{"formula": "Pt4SiH", "sg": "P4mm", "case": "element: H, at: M", "xc": "a learned potential, harmonic, on a structure that the potential relaxed and DFT didn't", "lowest Γ-point optical phonon frequency from a machine-learned potential (negative if imaginary) [cm-1]": 67, "highest zone-centre mode wavenumber from an ML force field neglecting LO/TO splitting [cm-1]": 656, "MLIP-predicted frequency of the softest cell-doubling mode (negative for an unstable mode) [cm-1]": -17, "MLIP minimum phonon frequency ω_min (negative if imaginary, otherwise 0) [cm-1]": -17, "highest phonon wavenumber calculated with a machine-learning force field [cm-1]": 659, "MLIP minimum phonon frequency at M (imaginary modes shown as negative) [cm-1]": 16}
{"formula": "LuPt2Ga2", "sg": "I4/mmm, tetragonal", "xc": "PET-MAD, harmonic, on a structure that the potential relaxed and DFT didn't", "lowest Γ-point optical phonon frequency from a machine-learned potential (negative if imaginary) [cm-1]": 84, "highest zone-centre mode wavenumber from an ML force field neglecting LO/TO splitting [cm-1]": 214, "MLIP-predicted frequency of the softest cell-doubling mode (negative for an unstable mode) [cm-1]": 21, "MLIP minimum phonon frequency ω_min (negative if imaginary, otherwise 0) [cm-1]": 0, "highest phonon wavenumber calculated with a machine-learning force field [cm-1]": 242, "average phonon frequency from a machine-learning interatomic potential [cm-1]": 119}
{"formula": "RbLa2CuTeSe2S", "sg": "Cmcm, orthorhombic", "case": "element: Cu", "xc": "a learned potential, harmonic, on a structure that the potential relaxed and DFT didn't", "lowest Γ-point optical phonon frequency from a machine-learned potential (negative if imaginary) [cm-1]": 35, "highest zone-centre mode wavenumber from an ML force field neglecting LO/TO splitting [cm-1]": 321, "MLIP-predicted frequency of the softest cell-doubling mode (negative for an unstable mode) [cm-1]": 22, "MLIP minimum phonon frequency ω_min (negative if imaginary, otherwise 0) [cm-1]": 0, "highest phonon wavenumber calculated with a machine-learning force field [cm-1]": 327, "average phonon frequency from a machine-learning interatomic potential [cm-1]": 121}
{"formula": "K3CuSi4", "sg": "Cmcm, orthorhombic", "xc": "a learned potential, harmonic, on a structure that the potential relaxed and DFT didn't", "lowest Γ-point optical phonon frequency from a machine-learned potential (negative if imaginary) [cm-1]": -89, "highest zone-centre mode wavenumber from an ML force field neglecting LO/TO splitting [cm-1]": 478, "MLIP-predicted frequency of the softest cell-doubling mode (negative for an unstable mode) [cm-1]": -85, "MLIP minimum phonon frequency ω_min (negative if imaginary, otherwise 0) [cm-1]": -89, "highest phonon wavenumber calculated with a machine-learning force field [cm-1]": 479}
{"formula": "Cs2BaBiH", "sg": "P4/mmm, tetragonal", "case": "element: Ba", "xc": "PET-MAD, harmonic (on a structure that the potential relaxed and DFT didn't)", "lowest Γ-point optical phonon frequency from a machine-learned potential (negative if imaginary) [cm-1]": -380, "highest zone-centre mode wavenumber from an ML force field neglecting LO/TO splitting [cm-1]": 783, "MLIP-predicted frequency of the softest cell-doubling mode (negative for an unstable mode) [cm-1]": -347, "MLIP minimum phonon frequency ω_min (negative if imaginary, otherwise 0) [cm-1]": -380, "highest phonon wavenumber calculated with a machine-learning force field [cm-1]": 899}
{"formula": "CsYCN2F2", "sg": "Pnma, orthorhombic", "xc": "a learned potential, harmonic, on a structure that the potential relaxed and DFT didn't", "lowest Γ-point optical phonon frequency from a machine-learned potential (negative if imaginary) [cm-1]": 19, "highest zone-centre mode wavenumber from an ML force field neglecting LO/TO splitting [cm-1]": 2200, "MLIP-predicted frequency of the softest cell-doubling mode (negative for an unstable mode) [cm-1]": 4, "MLIP minimum phonon frequency ω_min (negative if imaginary, otherwise 0) [cm-1]": 0, "highest phonon wavenumber calculated with a machine-learning force field [cm-1]": 2202, "average phonon frequency from a machine-learning interatomic potential [cm-1]": 376}
{"formula": "LiPdH", "sg": "P-6m2", "case": "element: Pd", "xc": "a learned potential, harmonic, on a structure that the potential relaxed and DFT didn't", "lowest Γ-point optical phonon frequency from a machine-learned potential (negative if imaginary) [cm-1]": 191, "highest zone-centre mode wavenumber from an ML force field neglecting LO/TO splitting [cm-1]": 1219, "MLIP-predicted frequency of the softest cell-doubling mode (negative for an unstable mode) [cm-1]": 47, "MLIP minimum phonon frequency ω_min (negative if imaginary, otherwise 0) [cm-1]": 0, "highest phonon wavenumber calculated with a machine-learning force field [cm-1]": 1411, "average phonon frequency from a machine-learning interatomic potential [cm-1]": 492}
{"formula": "CaAl2O4", "sg": "P6_3, hexagonal", "xc": "a learned potential, harmonic, on a structure that the potential relaxed and DFT didn't", "lowest Γ-point optical phonon frequency from a machine-learned potential (negative if imaginary) [cm-1]": 57, "highest zone-centre mode wavenumber from an ML force field neglecting LO/TO splitting [cm-1]": 908, "MLIP-predicted frequency of the softest cell-doubling mode (negative for an unstable mode) [cm-1]": 51, "MLIP minimum phonon frequency ω_min (negative if imaginary, otherwise 0) [cm-1]": 0, "highest phonon wavenumber calculated with a machine-learning force field [cm-1]": 947, "average phonon frequency from a machine-learning interatomic potential [cm-1]": 448}
{"formula": "Re3SnAs3P3", "sg": "Fmm2, orthorhombic", "case": "element: Sn", "xc": "a learned potential, harmonic, on a structure that the potential relaxed and DFT didn't", "lowest Γ-point optical phonon frequency from a machine-learned potential (negative if imaginary) [cm-1]": 103, "highest zone-centre mode wavenumber from an ML force field neglecting LO/TO splitting [cm-1]": 405, "MLIP-predicted frequency of the softest cell-doubling mode (negative for an unstable mode) [cm-1]": 75, "MLIP minimum phonon frequency ω_min (negative if imaginary, otherwise 0) [cm-1]": 0, "highest phonon wavenumber calculated with a machine-learning force field [cm-1]": 408, "average phonon frequency from a machine-learning interatomic potential [cm-1]": 230}
{"formula": "Rh4SnB2", "sg": "I4/mcm", "case": "element: Sn", "xc": "PET-MAD, harmonic, on a structure that the potential relaxed and DFT didn't", "lowest Γ-point optical phonon frequency from a machine-learned potential (negative if imaginary) [cm-1]": 86, "highest zone-centre mode wavenumber from an ML force field neglecting LO/TO splitting [cm-1]": 722, "MLIP-predicted frequency of the softest cell-doubling mode (negative for an unstable mode) [cm-1]": 59, "MLIP minimum phonon frequency ω_min (negative if imaginary, otherwise 0) [cm-1]": 0, "highest phonon wavenumber calculated with a machine-learning force field [cm-1]": 722, "average phonon frequency from a machine-learning interatomic potential [cm-1]": 260}
{"formula": "KAg3O2", "sg": "Ibam, orthorhombic", "xc": "a learned potential, harmonic, on a structure that the potential relaxed and DFT didn't", "lowest Γ-point optical phonon frequency from a machine-learned potential (negative if imaginary) [cm-1]": -8, "highest zone-centre mode wavenumber from an ML force field neglecting LO/TO splitting [cm-1]": 544, "MLIP-predicted frequency of the softest cell-doubling mode (negative for an unstable mode) [cm-1]": 21, "highest phonon wavenumber calculated with a machine-learning force field [cm-1]": 591}
{"formula": "Ca2BeGe2O7", "sg": "P-42_1m, tetragonal", "xc": "a learned potential, harmonic, on a structure that the potential relaxed and DFT didn't", "lowest Γ-point optical phonon frequency from a machine-learned potential (negative if imaginary) [cm-1]": 78, "highest zone-centre mode wavenumber from an ML force field neglecting LO/TO splitting [cm-1]": 911, "MLIP-predicted frequency of the softest cell-doubling mode (negative for an unstable mode) [cm-1]": 35, "MLIP minimum phonon frequency ω_min (negative if imaginary, otherwise 0) [cm-1]": -18, "highest phonon wavenumber calculated with a machine-learning force field [cm-1]": 920}
{"formula": "NbReSi", "sg": "P-62m", "xc": "a learned potential, harmonic, on a structure that the potential relaxed and DFT didn't", "lowest Γ-point optical phonon frequency from a machine-learned potential (negative if imaginary) [cm-1]": 100, "highest zone-centre mode wavenumber from an ML force field neglecting LO/TO splitting [cm-1]": 477, "MLIP-predicted frequency of the softest cell-doubling mode (negative for an unstable mode) [cm-1]": 72, "MLIP minimum phonon frequency ω_min (negative if imaginary, otherwise 0) [cm-1]": 0, "highest phonon wavenumber calculated with a machine-learning force field [cm-1]": 512, "average phonon frequency from a machine-learning interatomic potential [cm-1]": 233}
{"formula": "GdRuH3", "sg": "Pm-3m, cubic", "case": "element: H", "xc": "a learned potential, harmonic, on a structure that the potential relaxed and DFT didn't", "lowest Γ-point optical phonon frequency from a machine-learned potential (negative if imaginary) [cm-1]": 118, "highest zone-centre mode wavenumber from an ML force field neglecting LO/TO splitting [cm-1]": 1329, "MLIP-predicted frequency of the softest cell-doubling mode (negative for an unstable mode) [cm-1]": 56, "MLIP minimum phonon frequency ω_min (negative if imaginary, otherwise 0) [cm-1]": 0, "highest phonon wavenumber calculated with a machine-learning force field [cm-1]": 1512, "average phonon frequency from a machine-learning interatomic potential [cm-1]": 586}
{"formula": "LiYSb2", "sg": "P4/nmm", "xc": "PET-MAD, harmonic, on a structure that the potential relaxed and DFT didn't", "lowest Γ-point optical phonon frequency from a machine-learned potential (negative if imaginary) [cm-1]": 58, "highest zone-centre mode wavenumber from an ML force field neglecting LO/TO splitting [cm-1]": 345, "MLIP-predicted frequency of the softest cell-doubling mode (negative for an unstable mode) [cm-1]": 32, "MLIP minimum phonon frequency ω_min (negative if imaginary, otherwise 0) [cm-1]": 0, "highest phonon wavenumber calculated with a machine-learning force field [cm-1]": 363, "average phonon frequency from a machine-learning interatomic potential [cm-1]": 156}
{"formula": "Zr3ReIn2", "sg": "P4/mmm", "xc": "PET-OMAD, harmonic (on a structure that the potential relaxed and DFT didn't)", "lowest Γ-point optical phonon frequency from a machine-learned potential (negative if imaginary) [cm-1]": 77, "highest zone-centre mode wavenumber from an ML force field neglecting LO/TO splitting [cm-1]": 234, "MLIP-predicted frequency of the softest cell-doubling mode (negative for an unstable mode) [cm-1]": 38, "MLIP minimum phonon frequency ω_min (negative if imaginary, otherwise 0) [cm-1]": 0, "highest phonon wavenumber calculated with a machine-learning force field [cm-1]": 234, "average phonon frequency from a machine-learning interatomic potential [cm-1]": 140}
{"formula": "ordered K0.5Na0.5BO2", "sg": "R3, rhombohedral", "case": "element: Na", "xc": "a learned potential, harmonic, on a structure that the potential relaxed and DFT didn't", "lowest Γ-point optical phonon frequency from a machine-learned potential (negative if imaginary) [cm-1]": 70, "highest zone-centre mode wavenumber from an ML force field neglecting LO/TO splitting [cm-1]": 1571, "MLIP-predicted frequency of the softest cell-doubling mode (negative for an unstable mode) [cm-1]": 49, "MLIP minimum phonon frequency ω_min (negative if imaginary, otherwise 0) [cm-1]": 0, "highest phonon wavenumber calculated with a machine-learning force field [cm-1]": 1575, "average phonon frequency from a machine-learning interatomic potential [cm-1]": 522}
{"formula": "PdH", "sg": "P3m1", "case": "element: H", "xc": "a learned potential, harmonic, on a structure that the potential relaxed and DFT didn't", "lowest Γ-point optical phonon frequency from a machine-learned potential (negative if imaginary) [cm-1]": 60, "highest zone-centre mode wavenumber from an ML force field neglecting LO/TO splitting [cm-1]": 1226, "MLIP-predicted frequency of the softest cell-doubling mode (negative for an unstable mode) [cm-1]": 35, "MLIP minimum phonon frequency ω_min (negative if imaginary, otherwise 0) [cm-1]": 0, "highest phonon wavenumber calculated with a machine-learning force field [cm-1]": 1226, "average phonon frequency from a machine-learning interatomic potential [cm-1]": 430}
{"formula": "ordered Cs0.2Na0.2Li0.6Cl", "sg": "Pm, monoclinic", "xc": "a learned potential, harmonic, on a structure that the potential relaxed and DFT didn't", "lowest Γ-point optical phonon frequency from a machine-learned potential (negative if imaginary) [cm-1]": 48, "highest zone-centre mode wavenumber from an ML force field neglecting LO/TO splitting [cm-1]": 424, "MLIP-predicted frequency of the softest cell-doubling mode (negative for an unstable mode) [cm-1]": 24, "MLIP minimum phonon frequency ω_min (negative if imaginary, otherwise 0) [cm-1]": 0, "highest phonon wavenumber calculated with a machine-learning force field [cm-1]": 460, "average phonon frequency from a machine-learning interatomic potential [cm-1]": 182}
{"formula": "CaAlBO4", "sg": "I-4, tetragonal", "xc": "a learned potential, harmonic, on a structure that the potential relaxed and DFT didn't", "lowest Γ-point optical phonon frequency from a machine-learned potential (negative if imaginary) [cm-1]": 156, "highest zone-centre mode wavenumber from an ML force field neglecting LO/TO splitting [cm-1]": 950, "MLIP-predicted frequency of the softest cell-doubling mode (negative for an unstable mode) [cm-1]": -69, "MLIP minimum phonon frequency ω_min (negative if imaginary, otherwise 0) [cm-1]": -69, "highest phonon wavenumber calculated with a machine-learning force field [cm-1]": 1133}
{"formula": "Pd2AgH2", "sg": "I4/mmm", "xc": "a learned potential, harmonic, on a structure that the potential relaxed and DFT didn't", "lowest Γ-point optical phonon frequency from a machine-learned potential (negative if imaginary) [cm-1]": 90, "highest zone-centre mode wavenumber from an ML force field neglecting LO/TO splitting [cm-1]": 582, "MLIP-predicted frequency of the softest cell-doubling mode (negative for an unstable mode) [cm-1]": 52, "MLIP minimum phonon frequency ω_min (negative if imaginary, otherwise 0) [cm-1]": 0, "highest phonon wavenumber calculated with a machine-learning force field [cm-1]": 662, "average phonon frequency from a machine-learning interatomic potential [cm-1]": 269}
{"formula": "MgGa2Br8", "sg": "C2/m", "xc": "a learned potential, harmonic, on a structure that the potential relaxed and DFT didn't", "lowest Γ-point optical phonon frequency from a machine-learned potential (negative if imaginary) [cm-1]": 36, "highest zone-centre mode wavenumber from an ML force field neglecting LO/TO splitting [cm-1]": 317, "MLIP-predicted frequency of the softest cell-doubling mode (negative for an unstable mode) [cm-1]": 12, "MLIP minimum phonon frequency ω_min (negative if imaginary, otherwise 0) [cm-1]": 0, "highest phonon wavenumber calculated with a machine-learning force field [cm-1]": 330, "average phonon frequency from a machine-learning interatomic potential [cm-1]": 134}
{"formula": "Pd2Sb", "sg": "Fm-3m, cubic", "xc": "a learned potential, harmonic, on a structure that the potential relaxed and DFT didn't", "lowest Γ-point optical phonon frequency from a machine-learned potential (negative if imaginary) [cm-1]": 140, "highest zone-centre mode wavenumber from an ML force field neglecting LO/TO splitting [cm-1]": 201, "MLIP-predicted frequency of the softest cell-doubling mode (negative for an unstable mode) [cm-1]": 34, "MLIP minimum phonon frequency ω_min (negative if imaginary, otherwise 0) [cm-1]": -15, "highest phonon wavenumber calculated with a machine-learning force field [cm-1]": 205}
{"formula": "La2IClO6", "sg": "P1", "case": "element: I", "xc": "a learned potential, harmonic, on a structure that the potential relaxed and DFT didn't", "lowest Γ-point optical phonon frequency from a machine-learned potential (negative if imaginary) [cm-1]": 77, "highest zone-centre mode wavenumber from an ML force field neglecting LO/TO splitting [cm-1]": 768, "MLIP-predicted frequency of the softest cell-doubling mode (negative for an unstable mode) [cm-1]": 20, "MLIP minimum phonon frequency ω_min (negative if imaginary, otherwise 0) [cm-1]": 0, "highest phonon wavenumber calculated with a machine-learning force field [cm-1]": 802, "average phonon frequency from a machine-learning interatomic potential [cm-1]": 339}